Computed values

MnAl5 (space group P6322) | DFT-r2SCAN | average Bader charge of Mn -0.51 e | average Bader charge of Al 0.10 e
Ti2NbBi (space group P4/mmm) | DFT-r2SCAN (remark: metallic, and in good metals electrons carry most of the heat) | Wiedemann–Franz estimate of the electron thermal conductivity in PBEsol at 300 K 25 W m⁻¹ K⁻¹ | K/G 2.01 | P-wave velocity VP 4.90 km s⁻¹ | transverse wave speed cT 2.68 km s⁻¹ | mean sound velocity vm 2.99 km s⁻¹ | Debye temp. 334 K | κ_min 0.80 W m⁻¹ K⁻¹